Calculated properties

Ti4SiCN in Cmc21 by vdW-DF3-opt2 => theoretical E_g 0.00 eV
Ga₆PAs₅ in C2, monoclinic by HSE12 => theoretical E_g 1.79 eV
CoNbTa in Fmmm, orthorhombic by HSE06 => theoretical E_g 0.00 eV
Co₄Ir₂V₃Ta in Amm2, orthorhombic by LDA => theoretical E_g 0.00 eV
Al₃NiPtRu in P4mm, tetragonal, (110) face, 4.3 Å thin film by r2SCAN => theoretical E_g 0.00 eV
Cu₂BaTe₂ in Pnma, orthorhombic, (010) face, 4.4 Å thin film by HSEsol => theoretical E_g 2.02 eV
RhCoF₆ in R-3, rhombohedral by PBEsol+SOC => theoretical E_g 0.00 eV
AgAu₅Sc₆ in Cmmm, orthorhombic, (010) face, 7.2 Å thin film by r²SCAN+SOC => theoretical E_g 0.00 eV
Bi₃TeS₃ in Cm, monoclinic by r²SCAN+D3(BJ) => theoretical E_g 0.00 eV
SbAt₃ in R-3, rhombohedral, two-dimensional crystal, 1-layer by v2-sregTM => theoretical E_g 1.80 eV
FePtNi2 in I4/mmm, (100) surface, 5.5 Å film by PBEsol => theoretical E_g 0.00 eV
Ti₃Zr₃Sc₂P₄ in Pmm2, orthorhombic by r²SCAN+rVV10 => theoretical E_g 0.00 eV
InMgCa in P4/nmm, tetragonal by HISS => theoretical E_g 0.00 eV
Ti2NbMn3 in P4/mmm by PBEsol+SOC => theoretical E_g 0.00 eV
VO₂ in Cmcm, orthorhombic, (110) face, 14.0 Å thin film by HSE06 => theoretical E_g 1.46 eV; vs expt.: bulk VO2 (phase not stated): band gap = 0.6 eV (approximate value)
YbAu2Si2 in I4/mmm, (100) surface, 6.4 Å film by HSE06 => theoretical E_g 0.00 eV